Calculated properties

PET-OMat-S (machine-learned potential) predicts that Y2Rh4In3 [P-3m1] has a cell volume per atom of 19.1 Å³/atom.
r²SCAN predicts that VTaNbN3 [P3m1] (at 3 GPa) has a cell volume per atom of 10.0 Å³/atom.